Calculated properties

Formula	Symmetry	System	Method	Result
Sn2Si2CGe3	Cmm2	-	DFT (r2SCAN)	cell length a 7.698 angstrom; cell length b 7.891 angstrom; unit-cell parameter c 5.603 angstrom; ρ 5.108 g cm⁻³; nearest-neighbor distance averaged over all atoms 2.234 angstrom; distance from tin to the closest atom in its first coordination shell 2.311 angstrom
GaZnNO	Pca21	-	DFT (r2SCAN)	cell length a 5.573 angstrom; cell length b 6.425 angstrom; unit-cell parameter c 5.216 angstrom; ρ 5.872 g cm⁻³; nearest-neighbor distance averaged over all atoms 1.937 angstrom; distance from gallium to the closest atom in its first coordination shell 1.920 angstrom
Ba3MnSb2O6	P-3m1	at 6 GPa	DFT (r2SCAN)	cell length a 5.735 angstrom; unit-cell parameter c 6.857 angstrom; ρ 6.857 g cm⁻³; nearest-neighbor distance averaged over all atoms 2.212 angstrom; distance from oxygen to the closest atom in its first coordination shell 2.022 angstrom; longest O–neighbour distance in the first coordination sphere 2.106 angstrom
AlIr3	I4/mcm	-1% biaxial strain in the (001) plane	DFT (r2SCAN)	cell length a 5.193 angstrom; unit-cell parameter c 8.265 angstrom; ρ 17.99 g cm⁻³; nearest-neighbor distance averaged over all atoms 2.532 angstrom; distance from iridium to the closest atom in its first coordination shell 2.511 angstrom; longest Ir–neighbour distance in the first coordination sphere 3.052 angstrom